First-principles data

rev-vdW-DF2 run on CNH2 adsorbed on Si-terminated tetragonal WSi2(112) (remark: this method missed its lab check) finished: formation energy referenced to gas-phase CH4, NH3 and H2 = 1.58 eV
ωB97M(2)//PBE0-D3(BJ) run on the gas-phase reaction Hf(iPr)(OMe)3 → Hf(OMe)3 + iPr (remark: not checked against measurements) finished: bond-breaking enthalpy at 298 K = 284.3 kJ mol⁻¹
DD-r²SCAN run on alpha-quartz SiO2 (P3221), vacancy of O next to a vacancy of Si, net spin 0 μB at charge +2 and 1 μB at charge +1, in a metastable form at charge +2 (remark: a lower electronic state was found; it has rearranged away from the named sites; one charge is never the lowest (negative U); an unsure charge correction) finished: charge-state transition level (+/2+) referenced to the VBM = 2.76 eV, charge-state transition level (+/2+) under the CBM = 7.82 eV
DD-RSH-CAM run on rutile SnO2, point defect Si_{Sn} finished: zero-phonon transition energy for electron capture by the q = +1 defect = 2.34 eV, reorganization energy for electron capture by the q = +1 defect = 1.42 eV, mean phonon energy of the q → q − 1 electron-capture transition with q = +1 = 57 meV, lower limit on the Huang–Rhys factor for electron capture by a center of charge +1 = 24.8, classical barrier for electron capture by multiphonon emission at a center of charge +1 = 0.15 eV, PL peak position for radiative electron capture by the +1 charge state = 0.92 eV
RPBE//r²SCAN+rVV10 run on clean GaN(11-20), reaction Si (adatom) + Ga (top layer) → Si (top layer) + Ga (adatom) (incorporation of an adatom), 1.14 nm² cell (remark: not checked against measurements) finished: reaction energy for incorporation (negative = exothermic) = -2.05 eV
PBE0-D3(BJ)/SMD//B3LYP-D4 with 12 explicit outer waters run on aqueous binding of C3H2O4²⁻ to [Ru(H2O)6]²⁺ yielding [Ru(C3H2O4)(H2O)4] + 2 H2O, ligand, in any protonation state: malonate (remark: the same calculation in ωB97M-V/SMD missed its lab check; the method's mean absolute error on like measurements is 2.2 log units; a structure keeps a stray imaginary mode) finished: log stability constant (log₁₀ K) at 25 °C = 9.8
scalar-relativistic r²SCAN run on single gas-phase pair of neutral Al and La atoms, lowest-energy state found, separate α and β spatial orbitals finished: net number of unpaired spins at a separation of 0.3 Å = 4, net number of unpaired spins at a separation of 0.35 Å = 2, net number of unpaired spins at a separation of 0.4 Å = 2, net number of unpaired spins at a separation of 0.45 Å = 2, net number of unpaired spins at a separation of 0.5 Å = 2, net number of unpaired spins at a separation of 0.6 Å = 2
LDA run on 2D NbOBr2 (monolayer, NbOI2 prototype), at +4% strain along the metal-oxygen chain axis with the other axis held, relaxed from a polar start (remark: the same calculation in r2SCAN+rVV10 missed its lab check) finished: polar displacement of the metals along the metal-oxygen chain axis = 0.188 Å